Computed values

Task: estimate the r²SCAN result for cubic Sc4TeSe3 (Pm-3m).
Answer: ρ_calc 5.173 g/cc, average nearest-neighbour interatomic distance 2.795 Å, lattice parameter a 5.591 Å, mean bond length at the Se site for 6-fold coordination 2.795 Å and mean bond length at the Te site for 6-fold coordination 2.795 Å

Q: What does r²SCAN give for neutral Ag on the Ge site (AgGe) in tetragonal AuAg2GeSe4 (I-4) (32 atoms per supercell) (remark: doubtful: the average over energy may be far from the value at the Fermi level itself, and can even change the other way)?
A: The near-Fermi-level density of states (DOS, window half-width ≈ 0.4 eV) is 0.537 states/eV per atom.

Task: estimate the LDA result for a Cu-for-Zn substitution (CuZn) in trigonal Ba3Au2Zn2P4 (P-3m1) (1 out of 8) (remark: doubtful: it includes the strain energy of another functional's geometry).
Answer: ΔE_sub 0.39 eV

Q: What does PBEsol+DMFT give for a (100) film of FePt8 (about 8 Å thick ({110} on the underlying cubic axes))?
A: The maximum dynamically screened moment of a d shell in the paramagnetic state is 2.936 μ_B and the max. d-shell μ_inst is 3.074 μ_B.

Q: What does HSE12+SOC give for hexagonal BeZn2STe2 (P63mc)?
A: The calculated VBM–CBM gap is 1.44 eV.

Task: estimate the WC result for a B-for-Si substitution (BSi) in tetragonal BeSiSb2 (I-42d) (1 out of 8).
Answer: calculated maximum bandgap in the neighbourhood of the Fermi energy 0.345 eV and calculated energy separation between the highest filled and lowest empty states 0.000 eV

Task: estimate the v2-sregTM result for the (11-20) surface of AlB3P2As2 (P3m1) (6.7 Å film).
Answer: valence band maximum below the vacuum level 5.29 eV

Q: What does SevenNet-l3i5 (machine-learned potential) give for hexagonal CaPtP (P-6m2)?
A: The ΔH_f is -1.13 eV atom⁻¹.

Task: estimate the HSE result for a neutral vacant Mg site (VMg) (next to 8 Mg and 4 Pt) in triclinic Mg5Pt2 (P-1) (28 atoms per supercell).
Answer: near-Fermi-level density of states (DOS, window half-width ≈ 0.4 eV) 0.308 states/eV per atom

Task: estimate the GGA-PBEsol result for a neutral vacant Mn site (VMn) (next to 2 Ga, 5 Ge and 6 Mn) in rhombohedral Mn4GaGe3 (R3) (vs. pure elements, 32 atoms/cell).
Answer: ΔE_f 1.05 eV

Q: What does HSE give for a (100)-oriented slab of BaAg3In (thickness ~8 Å, Cu replacing the outermost Ag atoms)?
A: The near-Fermi-level density of states (DOS, window half-width ≈ 0.2 eV) is 0.438 states/eV per atom.

Q: What does LDA give for a (110)-oriented surface of cubic TiMo3 (Fm-3m) (film thickness 4.4 Å)?
A: The WF is 4.93 eV.

Q: What does HSE give for a Zn-for-Mn substitution (Zn_{Mn}) in tetragonal V2CrMn (P4/mmm) (1 out of 8)?
A: The ΔE_sub is -0.61 eV.

Q: What does r²SCAN give for cubic LuAlF6 (Fm-3m)?
A: The CBM effective mass is 0.60 m0.

Task: estimate the HSE result for a neutral Ba self-interstitial (Ba_{i}) in tetragonal Ba2Au (I4/mmm) (27-atom cell, Ba-rich growth conditions) (remark: doubtful: it includes the strain energy of another functional's geometry).
Answer: ΔE_f 2.45 eV

Task: estimate the HSE result for rhombohedral K3InF4 (R3m).
Answer: calculated VBM–CBM gap 3.78 eV